DFT results

crystal  system  theory  root-mean-square displacement of Ba along one axis at 298 K by r2SCAN [Å]
β-BaCu2S2  element: Ba  r2SCAN, harmonic  0.109